{"compound": "clean Cu(111) compared with amorphous Al2O3 with an OH density of 7.2 nm⁻²", "system": "initial uptake of isopropoxodimethylaluminium after the inhibitor bis(dimethylamino)dimethylsilane (100 Pa; a full layer wherever it stays), 10 Pa precursor partial pressure", "method": "transition-state theory on optB88-vdW//r2SCAN+rVV10 (no better than guessing on published processes)", "remark": "r2SCAN+rVV10 missed its lab check on sticking probabilities; first steps on ideal surfaces, not a film's selectivity; one patch of a glass that a learned potential made; the slab has a lower form; this approach missed its lab check on selectivity", "log10 of the uptake rate on Cu(111) over that on Al2O3 (150 °C)": -0.1}